formula  symmetry  case  theory  remark  result
polar Pca2₁ Hf0.5Zr0.5O2 containing Mg on 3.12% of cation sites together with compensating O-site vacancies on 1.56% of O sites  -  (111) growth plane, +1% biaxial strain, disorder represented by a single quasi-random Zr16Hf15MgO63 supercell  HSE06 on r2SCAN+rVV10 geometries  not checked against measurements  calculated electronic band gap (counting any defect levels) 5.2 eV
gas-phase dissociation Mg(OH)(OiPr) → Mg(OH) + OiPr  -  -  CCSD(T)//ωB97X-D3(BJ)  not checked against measurements  D_0 4.25 eV
α-cristobalite SiO2(101) slab with single (Q3) silanols at a coverage of 4.9 nm⁻²  -  C atom (in C6H20InN3; bonded to 3 H and N; 1.2 Å above the adsorbate-free surface's top heavy atom) of reacted In(NMe2)3 (turned into C6H20InN3 (with H2 from the slab, on O)), areal coverage of 0.61 per square nanometer  HSE06 ΔSCF on r2SCAN+rVV10 geometries  not checked against measurements; other products may be lower  core-level C 1s binding-energy shift (relative to C bonded to 3 H and N in gaseous In(NMe2)3) 0.12 eV
amorphous Al2O3/bixbyite In2O3(001) heterostructure containing a near-interface Mg_In center with extra H  -  3.8 Å from interface 1, on the bixbyite In2O3 side  HISS  one site in one model; shallow levels aren't counted; the passivant doesn't stay bonded at the defect  stable defect charge at E_F = 0, with E_F measured from the VBM of bixbyite In2O3 2 e; charge state of lowest formation energy with E_F at the CBM of In2O3 in the bixbyite structure 0.00 e
complexation reaction [InCl3(H2O)3] + Cl⁻ ⇌ [InCl4(H2O)2]⁻ + H2O in aqueous solution  -  -  LC-ωPBE-D3(BJ)/SMD//B3LYP-D4 with no outer waters  the same calculation in ωB97M-V/SMD missed its lab check; the method's mean absolute error on like measurements is 8.8 log units  log₁₀ K_bind (25 °C) 8.3
Si DB with two Si and one O nearest neighbours near the interface of Si(001)/SiO2/HfO2:La  -  interface 4 (lower Si(001) face in contact with SiO2), 0.4 Å into the Si  TASK  one site in one model; one charge is only metastable; the same calculation in HSE06 failed its lab check  (+1/0) charge transition level above the Si VBM -0.22 eV
magnesium monoxide (MgO)  -  P_{O}  HSE  an unsure finite-size correction; the host's gap may be too narrow; not checked against measurements  (5+/3+) CTL above the VBM 1.68 eV; (5+/3+) CTL below the CBM 4.86 eV
Ag  Fm-3m  free-standing 1.51 nm diameter [110] nanowire, 30 atoms per repeat  r²SCAN  -  bond deficit of the ideal cut normalised to the bulk bond count (r_cut = 3.48 Å) 17 %; proportion of under-coordinated atoms in the unrelaxed, as-cut geometry 53 %
β-Ga2O3 (C2/m) with F on 2.78% of the O sites (1.6×10²¹ cm⁻³)  -  periodic array of neutral dopants, site beside 3 Ga (1 of them tetrahedral), at the undoped r2SCAN lattice, site symmetry m, no spin-orbit coupling  LAK on r2SCAN geometries  not checked against measurements; another form is close in energy, and other methods may prefer it  number of conduction-band electrons per donor 1
baddeleyite-type hafnium dioxide  -  As_{O}, most stable configuration of each charge state  DD-r2SCAN  not checked against measurements  (+/-) CTL above the VBM 3.95 eV; rate of change with pressure of E_T − E_V for the (+1/-1) level -5 meV/GPa; pressure coefficient of E_C − ε(+1/-1) 12 meV/GPa
HF on Si(111) terminated by one Cl atom per surface Si atom  -  coverage 0.87 × 10¹⁴ cm⁻², molecular state  r2SCAN+rVV10  -  net charge of the adsorbed species by Bader partitioning -0.02 e; vacuum level shift upon adsorption 0.54 eV
substitutional Br at the Ti site 4.0 Å below the Al-terminated Al3Ti(110) surface  -  Br moves off-site on relaxation  rev-vdW-DF2  a host atom moved far off its site  Br height above the topmost atoms of the clean surface -2.53 Å; displacement Δr of Br from its nominal lattice site 1.49 Å; distance from the bromine atom to its nearest aluminum neighbor 2.65 Å; distance from the bromine atom to its nearest titanium neighbor 2.91 Å; QTAIM charge of Br -1.00 e; maximum displacement of the host atoms 1.23 Å
indium gallium zinc oxide (InGaZnO4)  P2/m  V_{Zn}–Sn_{Ga} center, Ga and Zn ordered in rows, charge 0, spin 1/2, about C1 symmetry, nucleus: O with 1 Zn at 2.01 Å and 3 In at 2.14 to 2.18 Å, 2.72 Å from the atom with the most spin  HSE  this charge is never the stable one  Fermi contact hyperfine coupling a_iso of ¹⁷O -4.27 MHz; uniaxial hyperfine constant b of the oxygen-17 nucleus (A∥ = a + 2b) -11.2 MHz; Voronoi atomic spin population ρ 0.061 electrons; site-projected net spin of s character (PAW sphere) 0.001 electrons; l = 1 component of the spin population in the atom's PAW sphere 0.057 electrons
Ru(0001) (clean surface)  -  O atom (bonded to H and C) of intact adsorbed acetic acid, areal coverage of 0.99 per square nanometer  r2SCAN on r2SCAN+rVV10 geometries  -  atoms-in-molecules (AIM) charge on O in the ground state -1.22 e; Bader atomic charge q(O) in the core-hole final state, hole charge counted -0.78 e; core-hole-induced increase in the adsorbate's Bader electron count (overestimates CT) 0.64
sinoite (disilicon dinitride oxide)  -  V_{N}, in the q = +1 charge state  r²SCAN  the vacancy's electrons may be shared out unevenly  q_Bader(Si) for one atom at 1.7 Å from the defect center (3rd highest in value of 3 site types there) 2.46 e; Bader charge of one Si atom 1.7 Å from the defect center (2nd highest of 3 distinct values at that distance) 2.56 e; Si Bader charge Q_B (single atom, 1.7 Å from defect centre, max. value among 3 types there) 2.63 e; O Bader charge averaged over 3 atoms located 2.6 Å from the center of the defect -1.63 e; net Bader charge of one nitrogen atom located 2.7 Å from the centre of the defect -2.29 e; N Bader charge averaged over 5 atoms located 2.8 Å from the center of the defect -2.29 e
a-Si3N4 slab terminated by NH2 (4.3 nm⁻²) and NH (4.3 nm⁻²)  -  reaction N-H* + Mo(NtBu)2(NMe2)2 → N-Mo(NtBu)2(NMe2)* + HNMe2 (Mo(NtBu)2(NMe2)2 = bis(tert-butylimido)bis(dimethylamido)molybdenum) at a full inhibitor layer of acetic acid (bound by AcOH + NH2* → C2H3O2* + NH3; 4.3 per nm²), less one molecule per cell,, at a gas pressure of 10 Pa, in a 1.16 nm² simulation cell  transition-state theory on rev-vdW-DF2//r2SCAN+rVV10  not checked against measurements; an unconfirmed saddle; its edge-sharing tetrahedra may be unusually reactive; one patch of a glass that a learned potential made; the separated products may be too high; the slab has a lower form; with estimated vibrations  lg(r_net / s⁻¹) per site, competing pathways excluded, T = 150 °C -18.3; lg(r_net / s⁻¹) per site, competing pathways excluded, T = 250 °C -16.1; lg(r_net / s⁻¹) per site, competing pathways excluded, T = 350 °C -14.5